Simulation summary

* monoclinic Ba2BiSbO6 (3 1 -1) (space group C2/m), O-terminated, with O and O beneath: r2SCAN outer atoms move out from slab middle (O) -0.44 Å
* hexagonal VSi2 (0001), VSi2-terminated, with VSi2 beneath: r2SCAN outer atoms move out from slab middle (V) -0.03 Å, outer atoms move out from slab middle (Si) 0.05 Å
* orthorhombic YNiGa (1 0 1) (space group Pnma), Y-terminated, with YNi beneath: r2SCAN outer atoms move out from slab middle (Y) -0.13 Å
* rhombohedral LaAlO3 (10-11) (space group R-3c), terminated by a half-occupied layer of LaO, with O beneath: r2SCAN outer atoms move out from slab middle (La) 0.06 Å, outer atoms move out from slab middle (O) -0.21 Å
* monoclinic Zn3Sb2 (1 1 0) (space group C2/m), Sb-terminated, with Zn beneath: r2SCAN+rVV10 outer atoms move out from slab middle (Sb) -0.04 Å
* rhombohedral AgBiSe2 (10-11) (space group R-3m), terminated by a half-occupied layer of Bi, with Se beneath: r2SCAN outer atoms move out from slab middle (Bi) -0.15 Å
* Ba5Sb4 (space group Cmce), (001) surface, ending in 2 Ba over Sb: r2SCAN+rVV10 outer atoms move out from slab middle (Ba) -0.24 Å
* C18H20CuN4O6 (space group P-1), (010) surface, ending in H over O (out of COH), N, H, C, CH (out of COH), CH, C and C: r2SCAN+rVV10 outer atoms move out from slab middle (H) 0.21 Å
* monoclinic ZrNF (1 0 0) (space group P2_1/c), F-terminated, with Zr beneath: r2SCAN outer atoms move out from slab middle (F) -0.12 Å
* karrooite (MgTi2O5) (space group Cmcm), (1 0 0) surface, MgTi2O5-terminated, with MgTi2O5 beneath: r2SCAN outer atoms move out from slab middle (Ti) -0.10 Å, outer atoms move out from slab middle (Mg) -0.07 Å
* orthorhombic NiSbF (0 2 1) (space group Pmmn), NiSb-terminated, with 2 F beneath: r2SCAN outer atoms move out from slab middle (Ni) -1.74 Å, outer atoms move out from slab middle (Sb) -0.01 Å
* tetragonal AuAlSe2 (2 1 1) (space group P4_2/m), Al-terminated, with Se beneath: r2SCAN+rVV10 outer atoms move out from slab middle (Al) -0.75 Å
* PtSnTe (space group P213), (110) surface, ending in half a plane of Sn over Pt2SnTe: r2SCAN outer atoms move out from slab middle (Sn) -0.12 Å
* monoclinic Cu2BS3 (0 1 0) (space group Cc), BS2-terminated, with Cu beneath: r2SCAN outer atoms move out from slab middle (B) -0.47 Å
* orthorhombic TlSnPS4 (1 0 0) (space group Pna2_1), terminated by 2 S, with P beneath: r2SCAN+rVV10 outer atoms move out from slab middle (S) -0.15 Å
* wolframite-type FeNbO4 (0 0 1), terminated by 2 O, with FeNb beneath: r2SCAN+U outer atoms move out from slab middle (O) -0.06 Å
* tetragonal Zr8Sn (1 0 0) (space group I4/mmm), terminated by a half-occupied layer of Zr2Sn, with 3 Zr beneath: r2SCAN outer atoms move out from slab middle (Zr) -0.28 Å, outer atoms move out from slab middle (Sn) -0.07 Å
* tetragonal Sc2IrPt (1 0 0) (space group P4/mmm), terminated by a half-occupied layer of Sc, with IrPt beneath: r2SCAN outer atoms move out from slab middle (Sc) -0.21 Å
* Ba3(AsO4)2 (space group R-3m), (10-11) surface, ending in half a plane of Ba over Ba and O: r2SCAN outer atoms move out from slab middle (Ba) -0.47 Å
* tetragonal InAlSb2 (1 1 2) (space group P-4m2), InAlSb2-terminated, with InAlSb2 beneath: r2SCAN+rVV10 outer atoms move out from slab middle (Sb) 0.29 Å, outer atoms move out from slab middle (Al) -0.57 Å, outer atoms move out from slab middle (In) -0.49 Å
* orthorhombic Ag3(NO3)2(N3) (space group Cmc2_1), (0 1 0) surface, N-terminated, with NO4 beneath: r2SCAN outer atoms move out from slab middle (N) -0.22 Å
* monoclinic BaCuS3 (1 0 0) (space group P2_1), Cu-terminated, with 2 S beneath: r2SCAN+rVV10 outer atoms move out from slab middle (Cu) -0.93 Å
* orthorhombic SrB2O4 (0 0 1) (space group Pbcn), O-terminated, with B beneath: r2SCAN outer atoms move out from slab middle (O) -0.23 Å
* tetragonal Sr2Cr3As2O2 (1 1 4) (space group I4/mmm), terminated by a half-occupied layer of Cr, with SrAs beneath: r2SCAN outer atoms move out from slab middle (Cr) -0.45 Å